First-principles data

We ran r²SCAN on NiPd₄Cu₄ in No. 139 and found that its electric field gradient Vzz at Ni is -4.81 ×10²¹ V/m², its asymmetry parameter η of the Ni EFG tensor is 0.00, its magnitude of the Ni quadrupole coupling constant is 18.9 MHz, its Ni NQR frequency ν_NQR (highest line) is 9.43 MHz, its electric field gradient Vzz at Pd is 3.12 ×10²¹ V/m² and its asymmetry parameter η of the Pd EFG tensor is 0.65.
When BaMgZnAl₂ in No. 44 is calculated with r²SCAN, the electric field gradient Vzz at Ba is 4.86 ×10²¹ V/m², the asymmetry parameter η of the Ba EFG tensor is 0.19, the magnitude of the Ba quadrupole coupling constant is 27.8 MHz, the Ba NQR frequency ν_NQR (highest line) is 14.0 MHz, the electric field gradient Vzz at Mg is -0.73 ×10²¹ V/m² and the asymmetry parameter η of the Mg EFG tensor is 0.79.